* Ti2SiAs3 (P-4m2): GGA-PBEsol bulk resistivity at room temperature 31.5 μΩ-cm
* ordered Rb0.5Na0.5MgF3 (I4mm): r2SCAN meta-GGA formation energy per atom -3.49 eV atom⁻¹
* LiCd2BrCl4 (P3m1): r²SCAN+D4 calculated direct band gap 3.73 eV
* TiTaH3 (Cmme): r2SCAN meta-GGA formation energy per atom -0.33 eV atom⁻¹